Simulation summary

## ordered Mn$_2$In$_{0.5}$Ga$_{0.5}$C (P$\bar{6}$m2)
DFT-r2SCAN results
abs. cross section per particle volume (small sphere in water, 400–700 nm): 12 μm²/μm³
abs. cross section per particle volume (small sphere in water, 700–1350 nm): 3.7 μm²/μm³